Calculated properties

* cubic AlNi (Pm-3m), vacancy-mediated migration of Ge, on Al's site, paired with a vacancy of Al, rich limits set by the pure elements or spontaneous vacancies, ignoring other compounds: optB86b-vdW on r²SCAN geometries (remark: the same calculation in r2SCAN missed its lab check; an upper bound; diffusion in real samples may be far faster) activation energy of diffusion with equilibrium vacancies, Ni-rich 2.42 eV, activation energy of diffusion with equilibrium vacancies, Al-rich 3.48 eV
* tetragonal Al3Ti (I4/mmm), vacancy-mediated migration of Ge, on Al's site, paired with a vacancy of Al, rich limits set by the pure elements or spontaneous vacancies, ignoring other compounds: PBEsol on r²SCAN geometries (remark: the same calculation in r2SCAN missed its lab check; an upper bound; diffusion in real samples may be far faster) activation energy of diffusion with equilibrium vacancies, Ti-rich 2.79 eV, activation energy of diffusion with equilibrium vacancies, Al-rich 3.33 eV
* cubic W (Pm-3n), W vacancy migration, self-diffusion: r2SCAN meta-GGA diffusion activation energy at the equilibrium vacancy concentration 6.73 eV
* orthorhombic TiSi2 (Fddd), vacancy-mediated migration of Zn, on Si's site, paired with a vacancy of Si, axes a < b < c, rich limits set by the pure elements or spontaneous vacancies, ignoring other compounds: optB86b-vdW on r²SCAN geometries (remark: the same calculation in r2SCAN missed its lab check; diffusion in real samples may be far faster) activation energy of diffusion with equilibrium vacancies, Ti-rich 2.34 eV, activation energy of diffusion with equilibrium vacancies, Si-rich 3.17 eV
* TiB2 (P6/mmm), Cu migration by the vacancy mechanism, on Ti's site, paired with a vacancy of Ti, rich limits set by the pure elements or spontaneous vacancies, ignoring other compounds: RPBE on r²SCAN geometries (remark: the same calculation in r2SCAN missed its lab check; may not be converged with the cell's size; an upper bound; diffusion in real samples may be far faster) activation energy of diffusion with equilibrium vacancies, Ti-rich 9.56 eV, activation energy of diffusion with equilibrium vacancies, B-rich 6.45 eV
* cubic HfN (Fm-3m), vacancy-mediated migration of Ru, on Hf's site, paired with a vacancy of Hf, rich limits set by the pure elements or spontaneous vacancies, ignoring other compounds: r2SCAN meta-GGA (remark: this method missed its lab check; a lower path may be missing; diffusion in real samples may be far faster) activation energy of diffusion with equilibrium vacancies, Hf-rich 3.64 eV, activation energy of diffusion with equilibrium vacancies, N-rich 2.76 eV
* hexagonal TaN (P-6m2), vacancy-mediated migration of Cu, on Ta's site, paired with a vacancy of Ta, rich limits set by the pure elements or spontaneous vacancies, ignoring other compounds: optB86b-vdW on r²SCAN geometries (remark: the same calculation in r2SCAN missed its lab check; diffusion in real samples may be far faster) activation energy of diffusion with equilibrium vacancies, Ta-rich 6.12 eV, activation energy of diffusion with equilibrium vacancies, N-rich 3.45 eV
* cubic TaC (Fm-3m), vacancy-mediated migration of Ru, on Ta's site, paired with a vacancy of Ta, rich limits set by the pure elements or spontaneous vacancies, ignoring other compounds: RPBE on r²SCAN geometries (remark: the same calculation in r2SCAN missed its lab check; diffusion in real samples may be far faster) activation energy of diffusion with equilibrium vacancies, Ta-rich 6.78 eV, activation energy of diffusion with equilibrium vacancies, C-rich 6.37 eV
* VN (P-6m2), Cu migration by the vacancy mechanism, on N's site, paired with a vacancy of N, rich limits set by the pure elements or spontaneous vacancies, ignoring other compounds: PBEsol on r²SCAN geometries (remark: the same calculation in r2SCAN missed its lab check; an upper bound; diffusion in real samples may be far faster) activation energy of diffusion with equilibrium vacancies, V-rich 3.34 eV, activation energy of diffusion with equilibrium vacancies, N-rich 6.09 eV
* cubic AlRu (Pm-3m), vacancy-mediated migration of Cu, on Al's site, paired with a vacancy of Al, rich limits set by the pure elements or spontaneous vacancies, ignoring other compounds: PBEsol on r²SCAN geometries (remark: the same calculation in r2SCAN missed its lab check; a structure wasn't relaxed in its final electronic state; an upper bound; the vacancy wasn't relaxed in its final electronic state; diffusion in real samples may be far faster) activation energy of diffusion with equilibrium vacancies, Ru-rich 5.64 eV, activation energy of diffusion with equilibrium vacancies, Al-rich 6.89 eV
* CuAl2 (I4/mcm), Ru migration by the vacancy mechanism, on Al's site, paired with a vacancy of Al, rich limits set by the pure elements or spontaneous vacancies, ignoring other compounds: PBEsol on r²SCAN geometries (remark: the same calculation in r2SCAN missed its lab check; an upper bound; diffusion in real samples may be far faster) activation energy of diffusion with equilibrium vacancies, Cu-rich 2.16 eV, activation energy of diffusion with equilibrium vacancies, Al-rich 2.42 eV
* tetragonal MoSi2 (I4/mmm), vacancy-mediated migration of Ni, on Si's site, paired with a vacancy of Si, rich limits set by the pure elements or spontaneous vacancies, ignoring other compounds: optB86b-vdW on r²SCAN geometries (remark: the same calculation in r2SCAN missed its lab check; may not be converged with the cell's size; diffusion in real samples may be far faster) activation energy of diffusion with equilibrium vacancies, Mo-rich 2.33 eV, activation energy of diffusion with equilibrium vacancies, Si-rich 3.02 eV
* hexagonal TaSi2 (P6222), vacancy-mediated migration of Mn, on Ta's site, paired with a vacancy of Ta, rich limits set by the pure elements or spontaneous vacancies, ignoring other compounds: PBEsol on r²SCAN geometries (remark: the same calculation in r2SCAN missed its lab check; an upper bound; a lower path may be missing; diffusion in real samples may be far faster) activation energy of diffusion with equilibrium vacancies, Ta-rich 8.81 eV, activation energy of diffusion with equilibrium vacancies, Si-rich 7.06 eV